| compound | symmetry | system | functional | remark | result |
|---|---|---|---|---|---|
| gaseous AlH3(py)⁺ | - | doublet, cation of: trihydrido(pyridine)aluminium | ωB97X-D3(BJ) | - | highest Hirshfeld spin population on one lone H on the central Al 0.33; Hirshfeld spin population on the pyridine ligand 0.02 |
| single Rh_ad on clean MoO3(010) (α phase) | - | unreacted with the surface | rev-vdW-DF2 | the same calculation in r2SCAN+rVV10 missed its lab check | binding energy against the free atom (positive if bound) 3.76 eV |
| amorphous indium zinc oxide with an atomic In:Zn ratio of 1:5 | - | O atom (bonded to 2 In and 2 Zn; 2.72 Å from the defect) at an O vacancy holding one H (charge +1; as H on metal; the missing O was bonded to 3 In; nearest metals In at 2.1 Å, In at 2.2 Å, In at 2.9 Å, In at 3.5 Å and Zn at 3.6 Å) | DFT (r2SCAN) | such values missed their lab check; a learned potential made the glass | quadrupole coupling C_Q of ¹⁷O -3.67 MHz; field-gradient asymmetry η 0.45 |
| interstitial O in a stack of monoclinic ZrO2(010) between TiN(001) electrodes with 5.5 extra O per nm² | - | 10.4 Å from the electrode's outer plane at interface 1, in the monoclinic ZrO2, 9.2×10¹³ per cm² | hybrid DFT (HSE06) | one site in one model; the defect moves or rebonds away from this site | charge state at the electrode's Fermi level -2 e; number of Bader electrons that the electrode gains from the defect -0.73; length of the O atom's shortest bond, to Zr 2.02 Å; Bader charge of the O atom -1.31 e |
| amorphous In-Ga-Zn oxide (In:Ga:Zn = 3:1:1) | - | O atom (neighbours Zn at 2.03 Å (which has 4 O), Ga at 2.14 Å (4 O), In at 2.20 Å (4 O), In at 2.26 Å (6 O); 2.7 Å from the defect) at an O vacancy (charge +1; the missing O was bonded to 2 In and 1 Ga; nearest metals Ga at 1.8 Å, In at 2.0 Å, In at 2.9 Å, In at 3.3 Å and Zn at 3.3 Å) | DFT (r2SCAN) | a learned potential made the glass; this form is never the stable one in HSE06 | net s spin on the atom (in its PAW sphere) 0.018 electrons; net p spin on the atom (in its PAW sphere) 0.103 electrons |
| reaction Ni(dmap)2* → Ni(CH3N(CH3)CHCH(CH3)O)(dmap)* + H* on Ni/Si-terminated NiSi(111) | - | dmap: 1-dimethylamino-2-propoxide | harmonic transition-state theory on r²SCAN+rVV10//rev-vdW-DF2 | the same calculation in rev-vdW-DF2 missed its lab check on barriers; the surface itself rearranges; DFT didn't follow the whole path | log10 of the forward rate constant in s⁻¹ (200 °C) -10.7; log10 of the forward rate constant in s⁻¹ (300 °C) -6.6; log10 of the forward rate constant in s⁻¹ (400 °C) -3.7; log10 of the backward rate constant in s⁻¹ (300 °C, per site at unit coverages) -23.1; log10 of the reaction probability per collision from the gas (300 °C) 0.0 |
| Cu | Fm-3m | complex of an interstitial O atom and a substitutional P_Cu defect, 108-site supercell, 1.64 Å apart, sharing no host neighbours, O beside 4 Cu | DFT (r2SCAN) | - | displacement of P off the lattice site 0.65 Å |
| amorphous indium zinc oxide with an atomic In:Zn ratio of 1:2 | - | Zn atom (bonded to 4 O at 1.90 to 2.06 Å), defect-free, quenched sample 1 | LAK on r²SCAN geometries | such values missed their lab check; a learned potential made the glass; the sign means little, as η is near 1 | quadrupole coupling C_Q of ⁶⁷Zn 20.2 MHz |
| the reaction SiI2* → SiI* + I* on Si-terminated C54-TiSi2(111) precovered with 17.6 Si per nm² | - | 1.36 nm² cell | harmonic transition-state theory on rev-vdW-DF2 | this method missed its lab check on clean surfaces' barriers; the surface itself rearranges; the layer rearranges into a lower form than its reference; the layer has a lower arrangement that the search missed; the search may have missed a lower arrangement of the layer | log10 of the forward rate constant in s⁻¹ (200 °C) 7.6; log10 of the forward rate constant in s⁻¹ (300 °C) 8.5; log10 of the forward rate constant in s⁻¹ (400 °C) 9.2; log10 of the backward rate constant in s⁻¹ (300 °C, per site at unit coverages) 4.3 |
| bare Ru(0001) slab | - | reaction Ru(tmm)(CO)3 → C7H5O3Ru* + H* (by C-H scission; Ru(tmm)(CO)3 = tricarbonyl(trimethylenemethane)ruthenium) at a full inhibitor layer of 1,3-dimethylimidazol-2-ylidene (bound by IMe → C5H7N2* + ½ H2; 3.8 per nm²), less one molecule per cell,, 1.57 nm² cell | optB88-vdW//r²SCAN+rVV10 | not checked against measurements | reaction energy (from the separated reactants to the adsorbed products) -0.71 eV |
| carbon at the symmetric [-111] tilt boundary Σ7 (321) of bcc tungsten | - | 1.06 solute atoms per nm² | DFT (r2SCAN) | this method missed its lab check | segregation energy from its most stable site in bulk W (negative if bound) (most stable site) -2.29 eV |
| a-InGaZnO4 at a low density of 5.24 g/cm³ | - | In atom (neighbours O at 2.00, 2.18, 2.21 and 2.22 Å; nearest metal In at 3.03 Å; 2.19 Å from the defect) with the most spin in its sphere at an O vacancy (charge +1; the missing O was bonded to 2 In and 2 Zn; nearest metals In at 2.2 Å, Zn at 2.4 Å, In at 2.5 Å, Zn at 2.6 Å and Ga at 3.7 Å) | DFT (r2SCAN) | a learned potential made the glass; this form is never the stable one in HSE06 | net s spin on the atom (in its PAW sphere) 0.077 electrons; net p spin on the atom (in its PAW sphere) 0.051 electrons; net d spin on the atom (in its PAW sphere) 0.005 electrons |